DFT results

Formula; Method; Lattice energy relative to the quartz form [kJ/mol per T]
LAU-type SiO2 at 385 K and 3 bar; PBE-D3(BJ); 11.5